{"compound": "MgMnVP2O8F2", "space_group": "P-1", "method": "revPBE0", "largest local spin magnetic moment μ_spin [μB]": 3.907}
{"compound": "AgTlI2", "space_group": "I4/mcm", "system": "(100) face, 12.3-Å-thick slab", "method": "r2SCAN", "ionization energy [eV]": 6.20}
{"compound": "NbMnRuIr", "space_group": "F-43m", "method": "PBEsol+DMFT", "maximum long-time d-shell magnetic moment in the paramagnetic phase [μB]": 3.848, "largest equal-time local magnetic moment of any d shell [μB]": 3.963}
{"compound": "ScZrP2", "space_group": "R-3m", "system": "Hf at the Zr position, substituted fraction x = 1/7", "method": "r²SCAN+SOC", "DOS near E_F (about ±0.4 eV) [states/eV per atom]": 0.350}
{"compound": "Ca4Cd3Ag", "space_group": "Im-3m", "method": "r²SCAN+SOC", "DOS near E_F (about ±0.4 eV) [states/eV per atom]": 0.655}
{"compound": "ordered GaTe0.5Se0.5", "space_group": "P6_3mc", "system": "free-standing 2D crystal, 2-layer", "method": "r²SCAN+D3(BJ)", "remark": "doubtful", "conduction band minimum below the vacuum level [eV]": 4.35}
{"compound": "Y4ScSb5", "space_group": "I4/m", "system": "(100) face, 4.8-Å-thick slab", "method": "r2SCAN", "ionization energy [eV]": 4.39}
{"compound": "Hf2Ti4PdSb", "space_group": "Pm", "method": "r2SCAN", "enthalpy of formation [eV per atom]": -0.35}